| Crystal | Symmetry | Functional | Remark | Result |
|---|---|---|---|---|
| Li8SnO6 | R-3 | r2SCAN | - | tin 5s occupation number per atom 0.7; occupied Sn 5s band centre relative to the VBM -5.47 eV; tin 5p occupation number per atom 1.0; occupied Sn 5p band centre relative to the VBM -3.07 eV; oxygen 2p occupation number per atom 5.3; occupied O 2p band centre relative to the VBM -1.28 eV |
| SrNpF6 | Fm-3m, No. 225 | HSE06 | - | calculated E_g^dir 4.26 eV |
| YThOsGa | Amm2, No. 38 | r2SCAN | - | N_4d(E_F) of Y in states/(eV·Y atom) 0.85; N_6d(E_F) of Th in states/(eV·Th atom) 0.48; N_5f(E_F) of Th in states/(eV·Th atom) 0.25; N_5d(E_F) of Os in states/(eV·Os atom) 0.46; N_4s(E_F) of Ga in states/(eV·Ga atom) 0.014; N_4p(E_F) of Ga in states/(eV·Ga atom) 0.51 |
| Ca2Cu2Ge | C2/c | r2SCAN | - | atomic volume 20 Å^3/atom |
| Na6VBr6Cl2 | Fm-3m | r²SCAN+U+rVV10 | - | mean-field transition temperature T_MF 0.66 K; Curie–Weiss temperature -2.0 K; spin wave (SW) bandwidth W_SW 0.23 meV |
| VPd6Ga | P4/mmm, No. 123 | r2SCAN | - | logarithmic derivative of the magnetic moment with respect to volume 1.75; inverse volume compressibility 180 GPa |
| Ca2PtH4 | Pmmn, No. 59 | HSE06 | - | calculated bandgap 1.5 eV |
| SrMg2RuGa | P4/mmm, No. 123 | r2SCAN | - | atomic volume 24 Å^3/atom |
| Co2MnFe3(PO4)6 | R3, No. 146 | r²SCAN+U | - | electron band mass 22.00 m_0 |
| RbKHgF6 | P3m1, No. 156 | r2SCAN | - | electron band mass 5.30 m_0 |
| NaLa4AuO8 | Cmmm, No. 65 | r²SCAN shifted to the HSE06 gap | - | n (E ∥ a, λ = 589 nm) 2.14; refractive index n_b at 589 nm 2.00; c-axis refractive index at 589 nm 2.14 |
| CuGaAl4 | C2/m, No. 12 | r2SCAN | - | absorption cross section per particle volume (C_abs/V) for a small sphere immersed in water, 400 to 700 nm 4.9 μm²/μm³; absorption cross section per particle volume (C_abs/V) for a small sphere immersed in water, 700 to 1350 nm 1.3 μm²/μm³ |
| Ce3CdAlS7 | P6_3, No. 173 | r2SCAN | - | VBM offset between the two spin channels 1.27 eV; CBM offset between the two spin channels 0.60 eV |
| K2NaBAs2 | C2/m | r²SCAN+rVV10 | - | energy separation between the two highest valence bands 0.11 eV |
| C16H22La2O14P4 | P-1, No. 2 | r²SCAN+rVV10 | - | atomic volume 10 Å^3/atom |
| KLi6IrO6 | R-3m, No. 166 | r2SCAN | - | magnitude of m_s(Ir) with SOC 0.78 μ_B; magnitude of m_s(O) with SOC 0.08 μ_B |
| Li2CdPuCl8 | P2/m | r²SCAN+U | - | μ_Pu 3.86 μ_B |
| Na3Sc3RhO8 | R-3m, No. 166 | r2SCAN | - | electron effective mass m_n* (density of states) 8.6 m_0; conduction band effective density of states N_c at 300 K 6.3e+20 cm^-3; ΔE to next CB (same spin) 2.02 eV; hole eff. mass 4.3 m_0; density-of-states mass m_d* for holes 4.8 m_0; valence-band effective DOS at 300 K 2.6e+20 cm^-3 |
| SrMg3Ge2 | C2/m, No. 12 | r2SCAN | - | density of states at the Fermi level 0.29 per eV per atom |
| Ac2NBr3 | Ibam, No. 72 | r²SCAN+rVV10 | - | actinium 6d occupation number per atom 1.4; occupied Ac 6d band centre relative to the VBM -1.97 eV; actinium 5f occupation number per atom 0.4; occupied Ac 5f band centre relative to the VBM -1.60 eV; nitrogen 2p occupation number per atom 3.8; occupied N 2p band centre relative to the VBM -0.38 eV |
| Sc3Cu2Zn9 | Immm, No. 71 | r2SCAN | - | 44 component of the elastic stiffness tensor in Voigt notation 44.1 GPa; 55 component of the elastic stiffness tensor in Voigt notation 39.7 GPa; 66 component of the elastic stiffness tensor in Voigt notation 65.7 GPa |
| FrPbSn | P4/nmm, No. 129 | r2SCAN | - | ε_2^inter(3 eV) 17; ε_2^inter(5 eV) 3.4 |
| TlCdRhCl6 | P312 | r²SCAN+rVV10 shifted to the HSE06 gap | - | RI at 589 nm (polarization ⊥ c) 2.05; c-axis refractive index at 589 nm 2.09 |
| RbMg2TlBi2 | P4mm, No. 99 | HSE06 | - | calculated bandgap 0.7 eV |
| UCoAs2 | P4/nmm | r2SCAN | - | unscreened plasma frequency 3.63 eV; root-mean-square Fermi velocity 3.99 ×10⁵ m/s; ρ·λ 22.0 ×10⁻¹⁶ Ω m²; minimum plasma energy ħω_p 1.33 eV; largest intraband plasma frequency 4.34 eV; best-axis ρλ 16.1 ×10⁻¹⁶ Ω m² |
| Ca2IrAgN | P4/mmm | r2SCAN | - | iridium 5d occupation number per atom 7.8; iridium 5d band centre (filled states only, Fermi level at zero) -3.02 eV; silver 4d occupation number per atom 9.9; silver 4d band centre (filled states only, Fermi level at zero) -4.94 eV; nitrogen 2p occupation number per atom 4.4; nitrogen 2p band centre (filled states only, Fermi level at zero) -5.30 eV |
| ZrCuGa | P6_3/mmc, No. 194 | r2SCAN | - | density of states at the Fermi level 0.74 per eV per atom |
| Zn(HSeO3)2·2H2O | P2_1/c, No. 14 | r²SCAN+rVV10 | - | K_0 26 GPa |
| PtTi3N2 | P63/mmc | r2SCAN | - | calculated bandgap 0.0 eV |
| Mg2In8Sn | C2/m, No. 12 | r2SCAN | - | atomic volume 26 Å^3/atom |
| BaSmAgS3 | Cmcm, No. 63 | HSE06 | 4f levels left out | calculated bandgap 2.4 eV |
| C12H12N4NiO4 | Fddd, No. 70 | r²SCAN+rVV10 shifted to the HSE06 gap | - | zero-frequency electronic refractive index 1.73; optical dielectric constant 2.99; optical constant n at 589 nm 1.77; optical birefringence (λ → ∞) 0.209; birefringence at 589 nm 0.239; Abbe number V_d 24 |